* ZnBeGe2N4 [Pmn21]: a search for surface states (r2SCAN) calculated portion of the bandgap spanned by surface states 0.16 eV, calculated intrusion of filled surface bands into the bulk gap 0.07 eV, calculated in-gap extent of unoccupied surface states below the bulk CBM 0.09 eV
* wulfenite (MoO₄Pb), face: (1 0 1): a search for surface states (r2SCAN) calculated portion of the bandgap spanned by surface states 0.00 eV, calculated intrusion of filled surface bands into the bulk gap 0.00 eV, calculated in-gap extent of unoccupied surface states below the bulk CBM 0.00 eV
* HfO₄Sn [P2/c]: a search for surface states (r2SCAN) (remark: may differ on a face or cut of like energy) calculated portion of the bandgap spanned by surface states 1.33 eV, calculated intrusion of filled surface bands into the bulk gap 0.60 eV, calculated in-gap extent of unoccupied surface states below the bulk CBM 0.72 eV
* Al₄As₄CdS [Pmn2₁], face: (1 0 0): a search for surface states (r2SCAN) calculated portion of the bandgap spanned by surface states 0.39 eV, calculated intrusion of filled surface bands into the bulk gap 0.00 eV, calculated in-gap extent of unoccupied surface states below the bulk CBM 0.39 eV
* AlInO₃ [P6₃/mmc], face: (1 0 0), atoms: as cut: a search for surface states (r2SCAN) calculated portion of the bandgap spanned by surface states 2.05 eV, calculated intrusion of filled surface bands into the bulk gap 0.88 eV, calculated in-gap extent of unoccupied surface states below the bulk CBM 1.17 eV
* CuAu-I Ga₀.₅Al₀.₅As: a search for surface states (r2SCAN+rVV10) (remark: may differ on a face or cut of like energy) calculated portion of the bandgap spanned by surface states 0.28 eV, calculated intrusion of filled surface bands into the bulk gap 0.00 eV, calculated in-gap extent of unoccupied surface states below the bulk CBM 0.28 eV
* HfN₄Zr₂ [Pnma]: a search for surface states (r2SCAN) (remark: may differ on a face or cut of like energy) calculated portion of the bandgap spanned by surface states 0.00 eV, calculated intrusion of filled surface bands into the bulk gap 0.00 eV, calculated in-gap extent of unoccupied surface states below the bulk CBM 0.00 eV
* wurtzite-stannite Cu₂MgS₄Si, face: (0 1 0), atoms: as cut: a search for surface states (r2SCAN+rVV10) calculated portion of the bandgap spanned by surface states 0.23 eV, calculated intrusion of filled surface bands into the bulk gap 0.00 eV, calculated in-gap extent of unoccupied surface states below the bulk CBM 0.23 eV
* Hg₃S₂Te [C2]: a search for surface states (r2SCAN+rVV10) calculated portion of the bandgap spanned by surface states 0.00 eV, calculated intrusion of filled surface bands into the bulk gap 0.00 eV, calculated in-gap extent of unoccupied surface states below the bulk CBM 0.00 eV
* ordered Ge₀.₀₆₂₅Si₀.₉₃₇₅ [P1]: a search for surface states (r2SCAN) (remark: may differ on a face or cut of like energy) calculated portion of the bandgap spanned by surface states 0.76 eV
* BeCu₂SiTe₄ [I4̄]: a search for surface states (r2SCAN) (remark: may differ on a face or cut of like energy; a learned potential puts a cut that couldn't be used 0.05 J/m² lower) calculated portion of the bandgap spanned by surface states 0.81 eV
* AsCdP [Pna2₁], face: (1 1 0): a search for surface states (r2SCAN) calculated portion of the bandgap spanned by surface states 0.06 eV, calculated intrusion of filled surface bands into the bulk gap 0.00 eV, calculated in-gap extent of unoccupied surface states below the bulk CBM 0.06 eV